We ran r2SCAN + T-matrix and Boltzmann transport on zirconium on the carbon site (ZrC) in 4H-SiC (4H structure, Zr displaced from the quasi-cubic C site on relaxation, defect charge +1, 1 unpaired spin, no electron-phonon scattering, defect density 1e20 cm^-3, orientationally averaged) (remark: this method missed its lab check on dopants that give free carriers; the defect's scattering is probably a little low; leaves out scattering by the defect's spin or reorientation) and found that its lattice thermal conductivity κ$_{L}$ at 300 K including only the force-constant perturbation of the defect is 203 W m⁻¹ K⁻¹. We ran PBEsol (partly with r2SCAN force constants) + T-matrix and Boltzmann transport on tungsten on the hafnium site (WHf) in monoclinic HfO$_{2}$ (P2$_{1}$/c, No. 14) (defects of charge +2, no scattering by free electrons or holes, mean over crystal directions) (remark: the same calculation in r2SCAN missed its lab check on dopants that give free carriers; the defect's scattering is probably a little low; the change in the bonds probably reaches beyond the atoms calculated; the host's anharmonic force constants fit less well than usual) and found that its phononic thermal conductivity at 300 K with 1 × 10¹⁷ defects per cubic centimeter is 13.1 W m⁻¹ K⁻¹, its phononic thermal conductivity at 300 K with 1 × 10¹⁸ defects per cubic centimeter is 13.1 W m⁻¹ K⁻¹, its lattice thermal conductivity at 300 K for a defect concentration of 1 × 10¹⁹ cm⁻³ is 13.0 W m⁻¹ K⁻¹, its phonon thermal conductivity at 300 K and a defect density of 1 × 10²⁰ cm⁻³ is 12.2 W m⁻¹ K⁻¹ and its κ$_{lat}$(300 K) at a defect concentration of 1×10²¹ cm⁻³ is 8.49 W m⁻¹ K⁻¹. When interstitial hydrogen ($\mathrm{H_{i}}$) in zincblende GeSi (ordered model, q = -1, n$_{def}$ = 1×10²⁰ cm⁻³, without phonon-carrier scattering) is calculated with PBEsol (partly with r2SCAN force constants) + T-matrix and Boltzmann transport (remark: the same calculation in r2SCAN missed its lab check on dopants that give free carriers; from a small supercell, whose images affect the defect strongly; the real, disordered material conducts heat much less well), the κ$_{lat}$ at 300 K with boundary scattering (L = 20 nm) is 8.15 W m⁻¹ K⁻¹, the κ$_{lat}$ at 300 K with boundary scattering (L = 100 nm) is 18.2 W m⁻¹ K⁻¹ and the κ$_{lat}$ at 300 K with boundary scattering (L = 1000 nm) is 37.3 W m⁻¹ K⁻¹. We ran PBEsol (partly with r2SCAN force constants) + T-matrix and Boltzmann transport on arsenic on the aluminum site (AsAl) in AlSb (charge q = 0, n$_{def}$ = 1×10²⁰ cm⁻³) (remark: the same calculation in r2SCAN missed its lab check; from a small supercell, whose images affect the defect strongly) and found that its κ$_{lat}$ at 300 K with boundary scattering (L = 20 nm) is 3.67 W m⁻¹ K⁻¹, its κ$_{lat}$ at 300 K with boundary scattering (L = 100 nm) is 6.88 W m⁻¹ K⁻¹ and its κ$_{lat}$ at 300 K with boundary scattering (L = 1000 nm) is 11.2 W m⁻¹ K⁻¹. We ran r2SCAN + T-matrix and Boltzmann transport on silicon on the aluminum site (SiAl) in AlN (+1 charge state, 1 × 10²⁰ defects per cm³, excluding scattering by free carriers, isotropic average) (remark: this method missed its lab check on dopants that give free carriers; the defect's scattering is probably a little low) and found that its κ$_{lat}$ at 300 K with boundary scattering (L = 20 nm) is 35.0 W m⁻¹ K⁻¹, its κ$_{lat}$ at 300 K with boundary scattering (L = 100 nm) is 93.0 W m⁻¹ K⁻¹ and its κ$_{lat}$ at 300 K with boundary scattering (L = 1000 nm) is 199 W m⁻¹ K⁻¹. We ran HSE06 (partly with r2SCAN force constants) + T-matrix and Boltzmann transport on Sb on Ga's site in alpha-Ga2O3 (R-3c) (neutral, 1e20 defects/cm³) (remark: the same calculation in r2SCAN missed its lab check) and found that its 300 K lattice thermal conductivity k$_{⊥c}$ is 12.3 W m⁻¹ K⁻¹ and its phonon thermal conductivity parallel to the c-axis at T = 300 K is 13.1 W m⁻¹ K⁻¹. When silicon on the phosphorus site (SiP) in zincblende BP (-1 charge state, excluding phonon scattering by free carriers) is calculated with HSE06 (partly with r2SCAN force constants) + T-matrix and Boltzmann transport (remark: the same calculation in r2SCAN missed its lab check on dopants that give free carriers; the change in the bonds probably reaches beyond the atoms calculated), the phononic thermal conductivity at 300 K with 1 × 10¹⁷ defects per cubic centimeter is 536 W m⁻¹ K⁻¹, the phononic thermal conductivity at 300 K with 1 × 10¹⁸ defects per cubic centimeter is 535 W m⁻¹ K⁻¹, the lattice thermal conductivity at 300 K for a defect concentration of 1 × 10¹⁹ cm⁻³ is 531 W m⁻¹ K⁻¹, the phonon thermal conductivity at 300 K and a defect density of 1 × 10²⁰ cm⁻³ is 496 W m⁻¹ K⁻¹ and the κ$_{lat}$(300 K) at a defect concentration of 1×10²¹ cm⁻³ is 357 W m⁻¹ K⁻¹. We ran PBEsol (partly with r2SCAN force constants) + T-matrix and Boltzmann transport on phosphorus on the aluminum site (PAl) in alpha-Al$_{2}$O$_{3}$ (defects of charge +2, no scattering by free electrons or holes, mean over crystal directions) (remark: the same calculation in r2SCAN missed its lab check on dopants that give free carriers; the defect's scattering is probably a little low) and found that its phononic thermal conductivity at 300 K with 1 × 10¹⁷ defects per cubic centimeter is 36.5 W m⁻¹ K⁻¹, its phononic thermal conductivity at 300 K with 1 × 10¹⁸ defects per cubic centimeter is 36.4 W m⁻¹ K⁻¹, its lattice thermal conductivity at 300 K for a defect concentration of 1 × 10¹⁹ cm⁻³ is 36.0 W m⁻¹ K⁻¹, its phonon thermal conductivity at 300 K and a defect density of 1 × 10²⁰ cm⁻³ is 32.7 W m⁻¹ K⁻¹ and its κ$_{lat}$(300 K) at a defect concentration of 1×10²¹ cm⁻³ is 22.7 W m⁻¹ K⁻¹.